At the PBE level, B₂HfO₆Zn [R3, no. 146] shows a formation enthalpy of -2.5 eV per atom.
According to r²SCAN+U, FeHMnO₄ [P2₁, no. 4] has a formation enthalpy of -1.6 eV per atom.
At the r²SCAN level, Ba₂GaGeZn₂ [P6̄m2, no. 187] shows a formation enthalpy of -0.5 eV per atom.
At the r²SCAN level, CeSi [Pnma, no. 62] shows a formation enthalpy of -0.7 eV per atom.
At the HSE06 level, B₂BeC₂ [Imm2, no. 44] shows a formation enthalpy of -0.1 eV per atom.
According to r²SCAN, SrAu2Si2 [I4/mmm] has a formation enthalpy of -0.5 eV per atom.
At the r²SCAN level, Ba₂Bi₄O₉ [Cm, no. 8] shows a formation enthalpy of -1.7 eV per atom.
At the r²SCAN level, KNiO₆Sn₂ [C2/m, no. 12] shows a formation enthalpy of -1.6 eV per atom.
According to HSE06, CaCuP [P6₃/mmc, no. 194] has a formation enthalpy of -0.9 eV per atom.
At the r²SCAN+rVV10 level, Cu₂O₅PbSc₂ [P2₁/m, no. 11] shows a formation enthalpy of -2.3 eV per atom.
According to r²SCAN, NaLi3MoO5 [P-1] has a formation enthalpy of -2.2 eV per atom.
According to r²SCAN, Bi₂CaNi₂ [P4/nmm, no. 129] has a formation enthalpy of -0.2 eV per atom.
At the optB86b-vdW level, IOPr [P4/nmm, no. 129] shows a formation enthalpy of -2.8 eV per atom.
According to r²SCAN+rVV10, Ac₂F₂SeTe [P4/nmm, no. 129] has a formation enthalpy of -3.3 eV per atom.
At the r²SCAN level, Ag₃F₇Mg₂ [I4/mmm, no. 139] shows a formation enthalpy of -2.5 eV per atom.
According to r²SCAN, NbRh [P2/m, no. 10] has a formation enthalpy of -0.4 eV per atom.
At the HSEsol level, BiHf₂O₆Rb [R3, no. 146] shows a formation enthalpy of -2.8 eV per atom.
According to r²SCAN, GeO₆ReSr₂ [Fm3̄m, no. 225] has a formation enthalpy of -2.3 eV per atom.
According to r²SCAN, As₂Mn₂Y [P3̄m1, no. 164] has a formation enthalpy of -0.9 eV per atom.
According to r²SCAN, Ge₂N₅Zr₂ [P3̄m1, no. 164] has a formation enthalpy of -0.9 eV per atom.
At the r²SCAN level, Cs2ZrF6 [Pnnm] shows a formation enthalpy of -3.7 eV per atom.
According to r²SCAN+U, Br₂OV₂ [I4/mmm, no. 139] has a formation enthalpy of -1.4 eV per atom.
According to r²SCAN, BaZn₅ [Cmcm, no. 63] (NM calculation) has a formation enthalpy of -0.3 eV per atom.
At the r²SCAN+D4 level, BrIN₂O₆ [C2, no. 5] shows a formation enthalpy of -0.2 eV per atom.